Calculated properties

* amorphous InGaZnO4, Ga atom (bonded to 4 O at 1.83 to 1.86 Å) (the lower in coupling of 2 such), defect-free, quenched sample 8: r2SCAN meta-GGA (remark: such values missed their lab check; a learned potential made the glass) ⁷¹Ga NMR quadrupolar coupling parameter C_Q 11.8 MHz, asymmetry parameter η of the electric field gradient tensor 0.30